Simulation summary

At the ωB97M-V//r2SCAN+rVV10 level, the reaction O-SiMe2(NMe2)* + H2O → O-SiMe2(OH)* + HNMe2 (co-reactant's ligand exchange; following O-H* + SiMe2(NMe2)2 → O-SiMe2(NMe2)* + HNMe2; the grafted Si is bonded to one O of the surface) on a-SiO2 with 4.1 OH/nm² (1.45 nm² cell) (remark: r2SCAN+rVV10 missed its lab check on barriers; a higher saddle may lie on the way; one patch of a glass that a learned potential made; the saddle covers only a later part of the step) shows a transition-state energy relative to the adsorbed state of 0.68 eV, an E_TS relative to separated reactants of 0.15 eV, a barrier for the back reaction of the adsorbed products of 0.94 eV and an overall energy barrier including desorption (largest rise from any state to a later one) of 0.69 eV.
At the HSE06-D3(BJ)//r2SCAN+rVV10 with a ωB97M-V cluster correction level, the reaction SbH3(g) → SbH2* + H* (dissociative adsorption) at the two atoms of one dimer (bare Si and bare Si) on otherwise H-passivated Si(001)-2×1 surface (2.36 nm² cell) (remark: r2SCAN+rVV10 missed its lab check on barriers) shows a transition-state energy relative to the adsorbed state of 0.61 eV, an E_TS relative to separated reactants of -0.27 eV and a reverse activation energy of 2.59 eV.